{"compound": "Rh2Nb", "space_group": "No. 62", "method": "r²SCAN", "450 nm reflectance [%]": 60, "550 nm reflectance [%]": 59, "633 nm reflectance [%]": 59, "650 nm reflectance [%]": 59}
{"compound": "BaGe6N8", "space_group": "No. 44", "method": "r²SCAN", "effective hole mass parallel to a [m_e]": 0.74, "effective hole mass parallel to b [m_e]": 4.2, "hole effective mass along the c axis [m_e]": 5.7}